Calculated properties

oxygen vacancy (V_O) close to the interface between amorphous HfO2 and amorphous SiO2, in the amorphous HfO2, 0.3 Å away from interface 1; HISS (remark: one site in one model; a metastable level in HSE06; the same calculation in HSE06 missed its lab check); ε(+1/0) − E_VBM, a-HfO2 2.93 eV
an O vacancy near the interface of amorphous HfO2 on amorphous Al2O3, 1.0 Å into the amorphous Al2O3 from interface 2, at a site bonded to 2 Al + 1 Hf; r2SCAN (remark: one site in one model; a metastable level in HSE06; not converged with the cell's size; a lower structure may be missing; the same calculation in HSE06 missed its lab check); ε(+2/+1) − E_VBM, a-HfO2 3.37 eV